crystal	system	functional	remark	lower limit of log₁₀[r_uptake(H-terminated Si)/r_uptake(SiO2)] at 150 °C	lower limit of log₁₀[r_uptake(H-terminated Si)/r_uptake(SiO2)] at 250 °C	high end of the range of log10(rate of uptake on Si with H termination / rate on SiO2) at 150 °C	high end of the range of log10(rate of uptake on Si with H termination / rate on SiO2) at 250 °C
H/Si(100)-(2×1) (1 H per dimer atom) vs a-SiO2 (OH density 4.1 nm⁻²)	initial uptake of HfCl4 after the inhibitor (dimethylamino)trimethylsilane (100 Pa; a full layer wherever it stays), precursor at 10 Pa	transition-state theory on optB88-vdW//r²SCAN+rVV10 (no better than guessing on published processes)	r2SCAN+rVV10 missed its lab check on sticking probabilities; first steps on ideal surfaces, not a film's selectivity; one patch of a glass that a learned potential made; the limits are for a further step that takes 1 s or no time; the slab has a lower form; this approach missed its lab check on selectivity; uptake on SiO2 may be too high	-6.3	-4.9	0.4	0.4